Computed values

We ran DFT-PBEsol on the (11-20) face of MnCo3 [P-6m2, no. 187] (thickness t = 7.3 Å) (remark: doubtful) and found that its surface energy γ is 3.10 J m-2.
When Se_Au[0] in Cs5AuO2Se [P4/mmm, no. 123] (36 atoms per supercell) is calculated with DFT-PBEsol (remark: doubtful: differences from other cells or methods may come from unequal k-meshes, smearings or other settings), the calculated HOMO-LUMO gap is 0.000 eV.
When the (010) face of Ca7Pd2Au2 [Imm2, no. 44] (thickness t = 15.2 Å) is calculated with DFT-PBEsol, the surface energy γ is 0.78 J m-2.
We ran DFT (r2SCAN) on LaYbSeS2 [Cmc21, no. 36] and found that its average distance from Se to its 2 nearest neighbors is 2.824 Å.
We ran hybrid DFT (HSE06) on Ba2CaB2S6 [C2/m] and found that its calculated bandgap is 3.17 eV.
When the (001) face of Sr3Au2Sn2 [C2/m, no. 12] (thickness t = 7.6 Å) is calculated with hybrid DFT (HSE06), the calculated bandgap is 0.00 eV.
When Cu3Ta2O8 [P-1, no. 2] is calculated with SevenNet-0 (machine-learned potential) (remark: not the ground state), the arithmetic mean of the Voigt and Reuss shear moduli is 36.10 GPa, the VRH Young's modulus is 93.84 GPa, the ω_max(Γ) of the simulation cell is 753.3 cm^-1, the Voigt-Reuss-Hill Poisson ratio ν_VRH is 0.300, the longitudinal wave speed cL in a polycrystal is 4.206 km s⁻¹ and the transverse acoustic velocity vT in polycrystalline form is 2.249 km s⁻¹.
We ran DFT (r2SCAN) on Na_Nb in Nb4N5 [I4/m, no. 87] (1 out of 16) and found that its density of electronic states g(E) within roughly 0.4 eV on either side of the Fermi level is 0.183 states/eV per atom.